First-principles data

| Compound | Space group | System | Theory | Remark | Result |
|---|---|---|---|---|---|
| gas-phase reaction PH3 → PH2 + H | - | - | a collision-limit estimate on PBE0-D3(BJ) with Lindemann falloff | not checked against measurements | log10 of an upper bound on the rate constant in s⁻¹ (300 °C, in 100 Pa of N2) -19.0 |
| amorphous SiO₂ surface with an OH density of 4.1 nm⁻² | - | reaction O-H* + MoCl5 → O-MoCl4* + HCl at a full inhibitor layer of pivalic acid (bound by tBuCOOH + OH* → C5H9O2* + H2O; 2.8 per nm²), less one molecule per cell,, cell footprint 1.45 nm² | r²SCAN+rVV10 | one patch of a glass that a learned potential made; the slab has a lower form | Bader charge of the reacting O atom at the transition state -1.39 e; Bader charge of the reacting H atom at the transition state 0.51 e; Bader charge of the reacting Mo atom at the transition state 2.20 e; Bader charge of the reacting Cl atom at the transition state -0.47 e |
| gas-phase dissociative electron attachment e⁻ + SiF(NMe2)3 → SiF(NMe2)2 + NMe2⁻ | - | - | B2GP-PLYP-D3(BJ)//ωB97X-D3(BJ) | not checked against measurements | thermochemical threshold energy at 0 K 3.86 eV |
| a-InGaZnO (In:Ga:Zn = 5:1:6) | - | O atom (bonded to 3 In and 1 Zn; 3.55 Å from the defect) at an O vacancy (charge +2; the missing O was bonded to 2 In and 1 Zn; nearest metals Zn at 2.1 Å, In at 2.4 Å, In at 2.4 Å, Zn at 3.0 Å and In at 3.3 Å) | LAK on r²SCAN geometries | such values missed their lab check; a learned potential made the glass; includes a lasting rearrangement of the glass | quadrupole coupling C_Q of ¹⁷O -1.95 MHz |
| gaseous tetramethoxotitanium (Ti(OMe)4) | - | Ti atom (bonded to 4 O), free gas-phase molecule | RPBE ΔSCF on r²SCAN+rVV10 geometries | its calibration, in a metal, may not carry over; less sure for a transition metal in a compound | core-level Ti 2p3/2 binding energy (from the vacuum level, calibrated to one measured line) 462.37 eV |
| a-InZnO (In:Zn = 5:1) | - | O atom (neighbours Zn at 2.00 Å (which has 4 O), In at 2.11 Å (5 O), In at 2.19 Å (5 O), In at 2.40 Å (6 O); 3.39 Å from the defect) at an O vacancy holding one H (charge +1; as H on metal; the missing O was bonded to 4 In and 1 Zn; nearest metals Zn at 1.9 Å, In at 2.4 Å, In at 2.6 Å, In at 2.8 Å and In at 2.8 Å) | HSE06 on r²SCAN geometries | such values missed their lab check; a learned potential made the glass | quadrupole coupling C_Q of ¹⁷O -3.69 MHz; field-gradient asymmetry η 0.40 |
| Ga dangling bond back-bonded to three N atoms near the interface of SiO₂ on the polar faces of Al₀.₂₅Ga₀.₇₅N | - | 0.6 Å into the Al0.25Ga0.75N from interface 1, the metal face, (0001), of Al0.25Ga0.75N against SiO2, total charge 0, reaction: Ga• + HF → Ga-F + H | HISS | one path at one site in one model; the released atom ends up bonded, not free; an end point may not be fully relaxed; more than one step, with one saddle converged; no saddle lies above both ends; not checked against measurements | energy of the transition state relative to the neutral dangling bond alone and HF in the gas -0.49 eV |
| Au_2 cluster on the clean TiN(100) surface | - | lowest total energy among the structures sampled, no cluster-surface reaction | PBEsol | the same calculation in r2SCAN+rVV10 missed its lab check | binding energy per atom against isolated adatoms (positive if bound) 0.07 eV; energy to detach one atom as an isolated adatom 0.14 eV; energy per atom relative to the bulk metal 1.08 eV; binding energy per atom against free atoms (positive if bound) 2.65 eV |
| Zn/Hf co-substituted GaN in the layered hexagonal phase, kept flat, with cation-site fractions of 4.17% and 4.17%, respectively | - | relaxed lattice parameters and positions (zero stress), one Ga₄₄Zn₂Hf₂N₄₈ SQS, no configurational averaging | r2SCAN | not checked against measurements | energy relative to the wurtzite phase 435.3 meV per formula unit |
| clean W(110) | - | bis(ethylbenzene)molybdenum adsorbed on a full inhibitor layer of acetic acid (bound by AcOH → C2H3O2* + ½ H2; 7.4 per nm²), less one molecule per cell,, cell footprint 1.48 nm² | transition-state theory on r²SCAN+rVV10 | not checked against measurements; with estimated vibrations | log10 of the rate constant of molecular desorption in s⁻¹ (150 °C) 12.3 |
| oxygen atom at a regular site near the amorphous HfO₂/amorphous In₂O₃ interface | - | 1.0 Å into the amorphous HfO2 from interface 1, total charge +1, reaction: O-H → H on another O, sought towards the channel's middle | r2SCAN | one path at one site in one model; not checked against measurements | reverse barrier 0.56 eV |
| Se monovacancy in free-standing puckered SnSe monolayer | - | - | dielectric-dependent range-separated hybrid r²SCAN | - | most stable charge with Fermi level in mid gap 0.00 e; highest stable charge 2 e; lowest stable charge -2 e |
| Si(111), with one H on each top Si atom | - | etch step (*Si)GeHCl2 + HF(g) → *SiH + GeHCl2F(g) (HF breaking the last Ge-Si back bond), 1.15 nm² cell | r²SCAN+rVV10 | not checked against measurements | adsorption energy before reaction (negative if bound) -0.29 eV; reaction energy (from the separated reactants to the separated products) 0.04 eV; reaction energy (from the separated reactants to the adsorbed products, before desorption) -0.22 eV; desorption energy of the gaseous product 0.25 eV |
| interstitial O in amorphous In-Ga-Zn oxide (In:Ga:Zn = 10:1:1) | - | charge 0, as a peroxide ion, with O bonded to In at 2.12 Å, Ga at 2.15 Å, and O bonded to In at 2.17 Å, In at 2.18 Å | r2SCAN | a learned potential made the glass | O-O bond length 1.471 Å; highest harmonic wavenumber of the defect's atoms, with the host held 896 cm-1; mean Bader charge of that O -0.69 e |
| dissociative attachment process e + CH₃Cl → Cl⁻ + CH₃ in the gas phase | - | - | PBE0-D3(BJ)//ωB97X-D3(BJ) | not checked against measurements | thermochemical threshold energy at 0 K 0.02 eV |
| fluorite-type AuGa₂ | - | at the r2SCAN equilibrium geometry | LAK + Boltzmann transport with a constant mean free path | the same calculation in r2SCAN missed its lab check | apparent carrier density from the size of the mean Hall coefficient at 295 K 3.05 ×10²² cm⁻³; Hall mobility at 295 K per nm of mean free path 1.88 cm²/(V s) |
| a-InZnO (In:Zn = 1:1) | - | In atom (neighbours O at 2.12, 2.12, 2.13 and 2.24 Å; nearest metal Zn at 3.02 Å; 2.12 Å from the defect) with the most spin in its sphere at an O vacancy (charge +1; the missing O was bonded to 4 In; nearest metals In at 2.1 Å, In at 2.3 Å, In at 2.4 Å, In at 2.4 Å and Zn at 3.3 Å) | r2SCAN | not checked against measurements; a learned potential made the glass; it may ionize in a larger cell; this method's Ga and In couplings were 30 to 70% too small in two measured radicals; the isotropic part lacks core polarization; this form is never the stable one in HSE06 | isotropic ¹¹⁵In hyperfine coupling 1780 MHz; principal ¹¹⁵In hyperfine value (smallest in size) 1742 MHz; principal ¹¹⁵In hyperfine value (middle in size) 1745 MHz; principal ¹¹⁵In hyperfine value (largest in size) 1852 MHz |
| F-doped rutile TiO₂ with 4 F replacing O and 1 Ti vacancy per 16 formula units | - | most stable of the configurations tested, unstressed P1 structure, axes as in ideal rutile with a ≤ b | r²SCAN+rVV10 | this method missed its lab check; the cell is polar, so this may be a frozen ferroelectric's response; undoped rutile TiO2 comes out much too soft | soft-mode frequency along a 69 cm-1; soft-mode frequency along b 69 cm-1; soft-mode frequency along c 68 cm-1; soft-mode share of the ionic permittivity along a 0.23; soft-mode share of the ionic permittivity along b 0.32; soft-mode share of the ionic permittivity along c 0.40 |
| a 5-layer stack of BN in Ab Bc Ca Ac Cb stacking | - | sites lettered from the bottom, anions in capitals | LDA | not checked against measurements | spacing between the facing atomic planes of layers 1 and 2 (from the bottom) 3.227 Å; spacing between the facing atomic planes of layers 2 and 3 (from the bottom) 3.234 Å; spacing between the facing atomic planes of layers 3 and 4 (from the bottom) 3.254 Å; spacing between the facing atomic planes of layers 4 and 5 (from the bottom) 3.223 Å |
| β-Si3N4(0001) with 6.0 NH2 and 6.0 NH per nm² | - | etch step (*N)2(*NH)SiF + HF(g) → (*N)(*NH)SiF2 + *NH (HF breaking the Si-N back bond (to *N), with a neighbouring group of the surface as the proton's relay), 1.50 nm² cell | transition-state theory on ωB97M-V//r²SCAN+rVV10 with a CCSD(T) cluster correction | r2SCAN+rVV10 missed its lab check on barriers | log10 of the rate of crossing the barrier in s⁻¹ (from the gas at 1 Torr, per free site, 250 °C) -14.1; log10 of the rate of crossing the barrier in s⁻¹ (from the gas at 1 Torr, per free site, 600 °C) -7.5; log10 of the rate constant of crossing the barrier in s⁻¹ (from the adsorbed state, 25 °C) -26.8; log10 of the rate constant of crossing the barrier in s⁻¹ (from the adsorbed state, 250 °C) -9.9; log10 of the rate constant of crossing the barrier in s⁻¹ (from the adsorbed state, 600 °C) -0.9 |
| hydroxylated β-Ga₂O₃(010) surface with 5.8 terminal and 5.8 bridging OH groups per nm² | - | surface O atom (bonded to 2 Ga, and to Hf of the adsorbate; 1.7 Å below the adsorbate-free surface's top heavy atom) beside the adsorbed product of the step O-H* + Hf(NMe2)4 → O-Hf(NMe2)3* + HNMe2, surface coverage 0.73 nm⁻² | HSE06 ΔSCF on r²SCAN+rVV10 geometries | its lab check passed, but had no case like this; the product may have lower forms | core-level O 1s binding energy (from the vacuum level of the adsorbate-free surface, calibrated to one measured line) 535.09 eV; core-level O 1s binding-energy shift (relative to the substrate's own line) -0.66 eV |
| gaseous SiH2(OMe2)⁻ | - | doublet, in loosely held pieces, anion of: (dimethyl ether)dihydridosilicon | ωB97X-D3(BJ) | - | zero-point energy 2.516 eV |
| thermal ALD of CuAl2 on Al-terminated θ-CuAl2(001) from Cu(acac)2, then Al(CH3)3, then H2 | - | doses: 10 Pa for 2 s then 100 Pa for 10 s then 100 Pa for 10 s, with 5 s purges, acac: acetylacetonate | a mean-field microkinetic model on optB88-vdW//rev-vdW-DF2 (worse than guessing on published processes) | this model missed its lab check; the precursor already loosens a ligand as it lands; the model has no sink for the precursor's carbon, so any that stays limits growth; saturation is unsure, as dense layers rebuild the surface; the cycles deposit an excess of the co-reactant's metal, with solid Al2O3 favoured; the co-reactant alone keeps depositing its own metal | net Al growth per cycle (400 °C) 2.8 atoms/nm²; net Cu growth per cycle (400 °C) 0.00 atoms/nm² |
| ordered Hf₀.₅Zr₀.₅O₂ | Pc | nearest-neighbor Hᵢ–F_O pair, polar orthorhombic phase, Hf and Zr in alternate (001) planes, charge -2, at a 3-fold site of O, C1 symmetry, local vibrational mode: the highest of 3 | r2SCAN | - | harmonic wavenumber 1707 cm-1; harmonic wavenumber (96-site cell, one k-point) 1719 cm-1; harmonic wavenumber (D in place of the defect's H) 1217 cm-1 |